DFT results

With r2SCAN meta-GGA, we obtain for a neutral Sb-site vacancy (V_Sb) (site 1 of 4) in In2AlPSb2 in #8 (36 atoms per supercell, pure elements as reference) an E_f of 2.38 eV. Calculations on O substituting for N in Sr3IrN3 in P63/m (1 in 12) with TM (remark: doubtful: it includes the strain energy of another functional's geometry) yield a substitution energy E_sub of -2.85 eV. Calculations on Ba4Sn3Ge9 in Cm with r2SCAN meta-GGA (remark: doubtful: it includes the strain energy of another functional's geometry) yield an E_f of -0.33 eV/atom. Calculations on a neutral Zn antisite on the vanadium site (Zn_V) in Hf2VZn in #123 (32-atom supercell) with r2SCAN meta-GGA yield an average DOS within approximately ±0.4 eV of the Fermi level of 0.721 states/eV per atom, a spin polarization near the Fermi level of -28.50 %, a total magnetization of the cell of 15.66 Bohr magnetons and a largest on-site spin moment of 2.122 Bohr magnetons.